Pt4Al3GaGe4 in P-43m was studied in PBEsol (remark: doubtful), where its average DOS within approximately ±0.4 eV of the Fermi level equals 0.307 states/eV per atom. Within r2SCAN, LaPtGa in P63/mmc is found to have a theoretical density of 9.803 g cm⁻³, an average nearest-neighbour interatomic distance of 2.796 Å, an a of 4.448 Å, a c lattice constant of 7.982 Å and a ⟨d_NN⟩ (La site, 12-fold coordination) of 3.252 Å. Within HSE06, Ga4AlN4As in Imm2 is found to have an average DOS within approximately ±0.2 eV of the Fermi level of 0.046 states/eV per atom. K2BaSnI6 in R3 (uniaxial strain ε = -1.6% along [11-20]) was studied in PBEsol, where its theoretical E_g (direct) equals 2.871 eV. Within PET-OMat-S (machine-learned potential), In2GaP3 in P3m1 (-2.25% biaxial strain in the (0001) plane) is found to have a cell volume per atom of 23.8 Å3/atom. Within r2SCAN, Ba2ScO3Cl in P4/nmm is found to have a frequency of the lowest Γ-point optical mode (negative values denote imaginary frequencies) of 43.18 1/cm, a mean high-frequency relative permittivity of 3.763, a directionally averaged long-wavelength refractive index of 1.940 and an extraordinary minus ordinary refractive index of -0.011. Within r2SCAN+SOC, KLiRbIrH6 in F-43m is found to have a cell volume per atom of 14.2 Å3/atom. CaBi2O4 in R-3m was studied in r2SCAN+rVV10, where its theoretical E_g (direct) equals 2.695 eV.